First-principles data

At the SevenNet-0 (machine-learned potential) level, Na2Cd2F4BrCl (I4mm) shows a formation energy from the elements of -2.0 eV/atom.
According to GGA-PBEsol, the Nb-Ag-Ru compound NbAgRu (P6_3/mmc, hexagonal) (remark: doubtful: the cell is unstable against strain in DFT) has a c11 of 194.0 GPa, a c12 of 329.7 GPa, a c13 of 110.7 GPa, a c33 of 396.8 GPa and a c44 of 15.68 GPa.
According to HSE06, RbGaGeBr2Cl4 (C2) (remark: doubtful: it includes the strain energy of another functional's geometry) has an E_mix (ref. RbGaGeBr6 and RbGaGeCl6, both P312) of -0.185 meV per atom.
According to SevenNet-0+D3(BJ) (machine-learned potential), the barium magnesium phosphide BaMg5P4 (P-3m1, trigonal) has a lowest zone-center optical phonon frequency (negative if imaginary) of 65.40 cm⁻¹.
According to AK13, CsRbLi2TiSe4 (P2, monoclinic) (remark: doubtful) has a me* of 4.04 m₀.
According to GGA-PBEsol, FrBiF6 (R-3) has a shear modulus (VRH average) of 5.28 GPa, an isotropic Young's modulus in the Voigt–Reuss–Hill (VRH) scheme of 13.25 GPa, a c11 of 19.27 GPa, a c12 of 4.41 GPa and a c13 of 2.87 GPa.
At the HSE06 level, Al7P2AsSb4 (R3m, rhombohedral) shows a theoretical VBM–CBM gap of 1.0 eV.
According to r²SCAN, Ga2AlPSb2 (Imm2, orthorhombic) has an incompressibility of 63 GPa.
According to PET-OMat-S (machine-learned potential), Mg3Zn3Se4Te2 (P3m1, trigonal) has a cell volume per atom of 27 Å3/atom.
At the GGA-PBEsol level, the Cu-Sn compound Cu3Sn (Pm-3m, cubic) shows a DOS near EF (about ±0.2 eV) of 0.294 states/eV per atom and an average vF of 10.51 10⁵ m/s.
According to WC, the barium aluminum niobium oxide Ba2AlNbO6 (Fm-3m, cubic) has a theoretical VBM–CBM gap of 3.1 eV.
At the GGA-PBEsol level, RaCd2Sb2 (P-3m1) shows a cell volume per atom of 33 Å3/atom.
According to GGA-PBEsol, the Ir-Rh compound Ir5Rh3 (P4/mmm, tetragonal) has a lowest zone-center optical phonon frequency (negative if imaginary) of 68.50 cm⁻¹.
At the AM05 level, ordered Ge0.6Si0.4 (I4_1/amd, tetragonal) shows a theoretical smallest direct gap of 0.377 eV.
According to r2SCAN+D3(BJ), ordered Ba0.75Ca0.25Se (P4/mmm, tetragonal) has a theoretical VBM–CBM gap of 2.3 eV.
At the HISS+SOC level, Ba2GaSbO6 (Fm-3m, cubic) shows a me* of 0.24 m₀.
At the MS-B86bl level, the Zr-Ag-Ga compound ZrAgGa (Amm2, orthorhombic) shows a DOS near EF (about ±0.4 eV) of 0.600 states/eV per atom.
According to PBEsol+SOC, BaCaZn (I4mm) has a theoretical VBM–CBM gap of 0.0 eV.
At the MS0 level, A15 V3Ir ([001]–[110] shear strain: +2.25%) shows a DOS near EF (about ±0.2 eV) of 0.448 states/eV per atom, an energy difference ΔE with respect to the unstrained lattice of 1.980 meV per atom and a tangential stress of 2.170 GPa.
According to GGA-PBEsol, L12 Ni3Ge (uniaxial [111] strain of -0.8%) has a cell volume per atom of 11 Å3/atom.
According to r2SCAN+D3(BJ), beta-SeO2 (Pmc2_1, orthorhombic) (biaxially strained by +0.8% in the (001) plane) has a unit cell dimension a of 5.130 Å, a b-axis length of 4.536 Å, a c of 7.366 Å, a mass per unit volume of 4.301 g/cm³, an average nearest-neighbour interatomic distance of 1.685 Å and a minimum first-shell coordination distance d_min of O of 1.621 Å. As measured, unstrained SeO2 (selenolite, tetragonal, P42/mbc) has a density of 4.161 g/cm³ (299 K, X-ray diffraction).
At the HSE12 level, the yttrium selenide Y2Se3 (P-3m1, trigonal) shows a cell volume per atom of 27 Å3/atom.
At the r2SCAN+rVV10 level, wurtzite-kesterite Cu2ZnSiS4 shows a formation energy from the elements of -0.7 eV/atom.
According to PET-MAD-S 1.6 (machine-learned potential), Mg2Cd4S3Se3 (P3m1, trigonal) has a formation energy from the elements of -1.0 eV/atom.